Calculated properties

When Ba$_3$Ga$_2$O$_5$Cl$_2$ (#139) is calculated with r²SCAN, the net moment is 0.00 μB per atom. In the lab, PbSeO3 (P21/m) shows a band gap of 3.17 eV. When PbSeO3 (P41) is calculated with HSE06, the theoretical least direct gap is 4.71 eV. When Be$_2$P$_2$O$_7$ (#5) (element: O) is calculated with r2SCAN+rVV10, harmonic, the lowest optical phonon at Γ (negative if imaginary) by r2SCAN is 155 cm⁻¹, the highest phonon at Γ without the LO shift by r2SCAN is 1226 cm⁻¹, the lowest phonon among the waves that double the cell (negative if imaginary) by r2SCAN is 25 cm⁻¹, the top of the phonon spectrum by r2SCAN is 1314 cm⁻¹, the mean phonon frequency by r2SCAN is 600 cm⁻¹ and the ratio of the lowest phonon gap's upper edge to its lower (1 if there is no gap) by r2SCAN is 1.06. When Ba$_2$SmMoO$_6$ (#12) is calculated with r2SCAN+U, the density is 6.66 g/cm³ and the energy above competing phases is -10 meV/atom. When Tl$_3$TcO$_5$ (#51) is calculated with r²SCAN, the volume is 19.2 Å³ per atom. We ran PBE on KUO$_2$(AsO$_4$) (#67) and found that its net moment is 0.00 μB per atom. When BiTeI (Pnma) is calculated with vdW-DF3-opt2, the net moment is 0.00 μB per atom. When PaRuSbAs (P4/nmm) is calculated with r²SCAN, the density is 10.61 g/cm³, the cohesive energy is 5.26 eV/atom and the states at Fermi level is 0.56 per eV per atom. We ran r2SCAN+rVV10 on Tl$_2$TiBr$_6$ (#87) and found that its volume is 29.7 Å³ per atom. We ran HSE06 on Cs$_4$PtCN$_2$ (#12) and found that its theoretical least direct gap is 2.42 eV. When Na$_2$CaSb$_2$ (#136) is calculated with PBE, the density is 3.61 g/cm³, the energy above competing phases is 60 meV/atom, the cohesive energy is 2.44 eV/atom and the states at Fermi level is 0.12 per eV per atom. When LuIr2B2 (P6222) is calculated with r²SCAN, the density is 13.55 g/cm³, the energy above competing phases is 27 meV/atom, the cohesive energy is 6.97 eV/atom and the states at Fermi level is 0.32 per eV per atom. We ran r²SCAN on HfWIr2Si2 (Pmn21) and found that its volume is 14.8 Å³ per atom. We ran r²SCAN on SrRuGeF (#129) and found that its density is 6.11 g/cm³, its energy above competing phases is 70 meV/atom, its cohesive energy is 5.08 eV/atom and its states at Fermi level is 0.34 per eV per atom. When Hf$_2$As$_3$PS$_4$ (#160) is calculated with r2SCAN+rVV10, the density is 5.22 g/cm³, the energy above competing phases is 30 meV/atom and the cohesive energy is 4.89 eV/atom. When UIrPN (#129) is calculated with r²SCAN (remark: the magnetic order is undecided), the largest atomic moment is 1.45 μB, the magnetisation is 0.00 T, the size of the spin polarisation at Fermi level is 0.0 % and the lead of parallel spins over the best other order is -1 meV per magnetic atom.